Computed values

With DFT (PBEsol), we obtain for 3-atom Au nucleus on a Rh(111) substrate (minimum-energy configuration found, non-reacted with the surface) (remark: the same calculation in r2SCAN+rVV10 missed its lab check) a binding energy per atom against isolated adatoms (positive if bound) of 0.19 eV, an energy to detach one atom as an isolated adatom of 0.36 eV, an energy per atom relative to the bulk metal of 0.17 eV and a binding energy per atom against free atoms (positive if bound) of 3.56 eV.
Calculations on the reaction BuSH → C4H9S* + H* (by C-H scission; BuSH = butanethiol) on bare TiC(100) slab (1.21 nm² supercell) with r2SCAN+rVV10 yield a Bader charge of the reacting H atom at the transition state of 0.16 e.
Calculations on CH3CH(CH3)OH/γ-TiAl(110) (Al-terminated) with r2SCAN+rVV10//rev-vdW-DF2 (remark: the same calculation in rev-vdW-DF2 missed its lab check on binding energies; the slab's lower magnetic state isn't used) yield a harmonic free energy of adsorption at 10 Pa (200 °C) of 0.31 eV, a harmonic free energy of adsorption at 10 Pa (300 °C) of 0.55 eV and a harmonic free energy of adsorption at 10 Pa (400 °C) of 0.80 eV.
Calculations on Si-site Rh in zinc-blende SiC (minimum-energy configuration at every charge state) with HSE06 hybrid DFT (remark: the spin is unsure; a charge isn't stable at this strain; not checked against measurements) yield a transition level above the valence band top at a hydrostatic volume change of -1.5% (0/-1) of 2.218 eV, a transition level above the valence band top at -2% biaxial strain in the (001) plane in the most favourable orientation (0/-1) of 2.206 eV, a transition level above the valence band top at +2% biaxial strain in the (001) plane in the most favourable orientation (0/-1) of 1.932 eV, a transition level above the valence band top at -1% strain under uniaxial stress along [110] in the most favourable orientation (0/-1) of 2.144 eV and a transition level above the valence band top at +1% strain under uniaxial stress along [110] in the most favourable orientation (0/-1) of 2.153 eV.
With PBE0-D3(BJ)//ωB97X-D3(BJ), we obtain for the product complex of the gas-phase reaction Hf(CH3O)(MeCp)2(CH3) + SiH(NH2)3 → HfH(CH3O)(MeCp)2 + Si(CH3)(NH2)3 (singlet; second reactant: a molecular model of a hydride on nitride; surface modeled: silicon nitride) (remark: not checked against measurements) an enthalpy at 298 K relative to the separated reactants of -58.1 kJ/mol.
With HSE06 hybrid DFT, we obtain for substitutional N on the O site in amorphous In-Zn-O (In:Zn = 2:1) (remark: a learned potential made the glass; not checked against measurements, and a related check on crystals missed) a standard deviation over sites of the reaction energy of filling the O vacancy (from ½N2, charge +2 when empty and -1 when filled, Fermi level at the conduction band minimum) of 0.93 eV.
Calculations on the reaction NH3(g) + CH3* → NH2* + CH4(g) (exchange with a surface group; the molecule's H atom bonds to the surface group's C atom, and the rest of the molecule stays on the surface) at a surface Ga atom on otherwise H-covered GaN(0001), with one Al atom in the nearest like top site that isn't bonded to the site (H on three top atoms in four, a neighbouring Ga bears H, 1.05 nm² cell) with RPBE//r2SCAN+rVV10 (remark: not checked against measurements; includes a rearrangement after desorption) yield a desorption energy of the gaseous product of -0.66 eV.
Calculations on the reaction GeO2(g) → GeO(g) + O(g) with r2SCAN-D4//ωB97X-D3(BJ) (remark: not checked against measurements) yield a bond dissociation energy at 0 K of 3.15 eV.
With rev-vdW-DF2, we obtain for CHNH(ads) → CNH(ads) + H(ads) on NiSi(111) with mixed Ni/Si termination a C-H distance in the transition state (breaking bond) of 1.72 Å, a magnitude of the transition state's imaginary frequency (rigid slab) of 656 cm-1, a net Bader charge on the adsorbate in the transition state of -1.90 e and a zero-point correction to the forward barrier of -0.16 eV.
Calculations on the gas-phase formation of Rh(SiCl3)(CO)2 and SiCl4 from RhCl(CO)2 and Si2Cl6 by silylation with transition-state theory with Eckart tunneling on r2SCAN-D4//ωB97X-D3(BJ) (remark: not checked against measurements; overstated, as the saddle lies below the reactants) yield a log10 of the rate constant in cm³ molecule⁻¹ s⁻¹ (100 °C, high-pressure limit) of -14.9, a log10 of the rate constant in cm³ molecule⁻¹ s⁻¹ (200 °C, high-pressure limit) of -15.1, a log10 of the rate constant in cm³ molecule⁻¹ s⁻¹ (300 °C, high-pressure limit) of -15.2 and a log10 of the rate constant in cm³ molecule⁻¹ s⁻¹ (400 °C, high-pressure limit) of -15.3.
Calculations on gaseous ZrF(OH) (name: fluoro(hydroxo)zirconium) with ωB97X-D3(BJ) (remark: a ground state's spin is unsure) yield a Zr-F distance of 1.936 Å, a Zr-O distance of 1.932 Å and a F-Zr-O angle of 141 degrees.
With r2SCAN+rVV10, we obtain for Ga:Hf0.5Zr0.5O2 in the antipolar Pbca phase, 6.25 cation% Ga, with compensating V_O on 1.56% of O sites (epitaxially strained to the (001) plane of the polar phase at -2% biaxial strain, in its own lowest-energy orientation, single Hf15Zr15Ga2O63 SQS) (remark: not checked against measurements) a shortest edge of the pseudocubic cell of 4.926 Å, a middle edge of the pseudocubic cell of 5.139 Å and a longest edge of the pseudocubic cell of 5.228 Å.
With PBEsol ΔSCF on r2SCAN+rVV10 geometries, we obtain for a surface Ir atom (bonded to 9 Ir, and to O of the adsorbate; 1.2 Å below the adsorbate-free surface's top heavy atom; one of 2 alike) beside reacted EtCOOH (split into C3H5O (on Ir and O) and OH (on Ir)) on p(2×2)-O/Ir(111) (0.25 ML, fcc hollow) (coverage 0.98 × 10¹⁴ cm⁻²) (remark: its lab check passed, but had no case like this; other products may be lower) a core-level Ir 4f7/2 binding energy (from the Fermi level, calibrated to one measured line) of 60.77 eV and a core-level Ir 4f7/2 binding-energy shift (relative to the substrate's own line) of -0.04 eV.
Calculations on B3-type GaN with cation-site occupancies of 12.5% Sr and 12.5% Ti (σ = 0, single SQS configuration, Ga36Sr6Ti6N48) with r2SCAN+rVV10 yield a mean Bader charge of Ga of 1.62 e, a mean Bader charge of Ti of 2.01 e, a mean Bader charge of Sr of 1.44 e and a mean Bader charge of N of -1.65 e.
Calculations on Mo(PF2)2(PF3)3 adsorbed on Mo(110) with RPBE//rev-vdW-DF2 (remark: the same calculation in rev-vdW-DF2 missed its lab check; a bond is so stretched that an adsorbate may be little more than its pieces; some starts fell apart, so it may be short-lived) yield a formation energy (against Mo(s), HF(g), PH3(g) and H2(g)) of -7.38 eV.
Calculations on a short-circuited RuAl(110)/Hf0.5Zr0.5O2(001)/RuAl(110) capacitor with a ferroelectric Pca2_1 film (thickness = 6 cation planes, ordered alloy configuration, misfit strain applied to the CsCl-type RuAl electrodes, abrupt interfaces and a single domain assumed, polarization w.r.t. nonpolar cubic fluorite) with r2SCAN+rVV10 (remark: this method missed its lab check; the film is so thin that its interfaces distort its middle; includes any change in the interface's bonding) yield a change in the electron barrier on polarization switching (pointing away from the electrode minus toward it) of 0.10 eV, a change in the electron barrier on polarization switching (pointing away from the electrode minus toward it, scaled to a thick film) of 0.11 eV and an effective screening length of 0.009 Å.
Calculations on interstitial H near the interface of amorphous SiO2 on amorphous InGaZnO4 (model 2) (5.0 Å into the amorphous SiO2 from interface 2, bonded to 1 O at charge +1, bonded to 1 Si at charge -1) with HSE06 hybrid DFT (remark: one site in one model; shallow levels aren't counted) yield a stable charge across the gap of amorphous InGaZnO4 of 1 e.
With LAK on r2SCAN geometries, we obtain for an O atom (neighbours Ga at 1.83 Å (which has 4 O), Ga at 2.02 Å (5 O), In at 2.29 Å (5 O), In at 2.49 Å (5 O); 2.78 Å from the defect) at an O vacancy holding two H (charge 0; as two H on metals; the missing O was bonded to 3 In; nearest metals In at 2.1 Å, In at 2.1 Å, In at 2.1 Å, Ga at 3.2 Å and Zn at 3.7 Å) in amorphous 1:2:1 indium-gallium-zinc oxide (remark: such values missed their lab check; a learned potential made the glass) a quadrupole coupling C_Q of ¹⁷O of -2.76 MHz and a field-gradient asymmetry η of 0.15.
With r2SCAN meta-GGA, we obtain for a Si dangling bond (three Si back bonds) near the interface of HfO2/SiO2/Si(001) (0.6 Å into the Si from interface 4, the lower (001) face of Si against SiO2, total charge 0, reaction: Si-H → H in one of that atom's back bonds) (remark: one path at one site in one model; the same calculation in HSE06 missed its lab check) a forward barrier of 1.43 eV, a reverse barrier of 0.19 eV and a reaction energy (final less initial state) of 1.23 eV.
With r2SCAN meta-GGA, we obtain for the Σ83 (119)[1-10] symmetric tilt grain boundary in rock-salt TiN (remark: not checked against measurements) a work of separation of 1.55 J/m².
With r2SCAN-D4//ωB97X-D3(BJ), we obtain for the gas-phase dissociative ionization e⁻ + BCl2(NHtBu) → BCl2⁺ + NHtBu + 2 e⁻ (remark: not checked against measurements) a thermochemical threshold energy at 0 K of 12.66 eV.
With r2SCAN meta-GGA, we obtain for Sn-doped polar orthorhombic HfO2 (Pca2₁) with Sn on 6.25% of cation sites ((001) thin film under -2% epitaxial strain, equal biaxial, one Hf30Sn2O64 SQS supercell, single-domain, Cartesian 1 along the longest lattice vector of the polar cell, 3 along +P with fluorite as the zero of polarization) (remark: not checked against measurements) an elastic constant C11 of 455 GPa, an elastic constant C22 of 425 GPa, an elastic constant C33 of 437 GPa, an elastic constant C23 of 153 GPa, an elastic constant C13 of 133 GPa and an elastic constant C12 of 195 GPa.
With harmonic transition-state theory on optB88-vdW//rev-vdW-DF2, we obtain for dissociation of adsorbed OSiO into adsorbed SiO and an adsorbed O atom on Si-terminated MnP-type RhSi(011) (axes b < a < c) (remark: the same calculation in rev-vdW-DF2 missed its lab check on barriers) a log10 of the forward rate constant in s⁻¹ (200 °C) of 0.6, a log10 of the forward rate constant in s⁻¹ (300 °C) of 2.8, a log10 of the forward rate constant in s⁻¹ (400 °C) of 4.4 and a log10 of the backward rate constant in s⁻¹ (300 °C, per site at unit coverages) of 12.4.
Calculations on 4-atom Ta nucleus on a W(110) substrate (minimum-energy configuration found, non-reacted with the surface) with RPBE (remark: the same calculation in r2SCAN+rVV10 missed its lab check) yield a binding energy per atom against isolated adatoms (positive if bound) of 0.46 eV, an energy to detach one atom as an isolated adatom of 0.78 eV, an energy per atom relative to the bulk metal of 0.32 eV, a binding energy per atom against free atoms (positive if bound) of 7.15 eV and an energy to split into adsorbed clusters of 2 and 2 atoms of 1.12 eV.